{"compound": "gaseous Ge2", "system": "name: digermanium", "method": "B2GP-PLYP-D3(BJ)//ωB97X-D3(BJ)", "remark": "the singlet is spin-contaminated, so the true gap is probably about twice this", "electronic energy of the singlet relative to the triplet [eV]": 0.17}